Q: What does r2SCAN ΔSCF on r2SCAN+rVV10 geometries give for a surface Ti atom (bonded to 3 O, and to 2 O of the adsorbate; 0.8 Å above the adsorbate-free surface's top heavy atom) beside reacted O3 (split into O (on Ti) and O2 (on Ti)) on TiN(111), with a full layer of O in the places of the next N, and H on one O in three (coverage 1.08 per nm²) (remark: its lab check passed, but had no case like this; an idealized termination; its calibration, in a metal, may not carry over; other products may be lower)?
A: The binding energy Eb of the titanium 2p3/2 level with respect to the Fermi energy after calibration to one experimental line is 456.10 eV.

Q: What does ωB97M-V//ωB97X-D3(BJ) give for the gas-phase ion-pair formation e⁻ + ZnEt2(py) → ZnEt(py)⁺ + C2H5⁻ + e⁻ (py: pyridine) (remark: not checked against measurements)?
A: The thermochemical reaction threshold ΔE(0 K) is 7.67 eV.

Q: What does optB88-vdW//rev-vdW-DF2 give for SiF3I/MoSi2(10-11) (hexagonal phase, Si termination) (remark: the same calculation in rev-vdW-DF2 missed its lab check on binding energies)?
A: The free energy of adsorption with harmonic vibrational contributions at 200 °C and 10 Pa is 0.78 eV, the free energy of adsorption with harmonic vibrational contributions at 300 °C and 10 Pa is 1.02 eV and the free energy of adsorption with harmonic vibrational contributions at 400 °C and 10 Pa is 1.26 eV.

Task: estimate the ωB97M-V//ωB97X-D3(BJ) result for the gas-phase dissociative electron attachment e⁻ + CFClBr → CFBr + Cl⁻ (remark: not checked against measurements).
Answer: thermochemical reaction threshold ΔE(0 K) -1.04 eV